Calculated properties

At the MACE-MPA-0 (machine-learned potential) level, Cd$_{2}$In$_{2}$O$_{5}$ (cadmium indium oxide) (R3m) (remark: without LO-TO splitting) shows a maximum zone-center phonon frequency (no LO-TO splitting) of 545 cm⁻¹.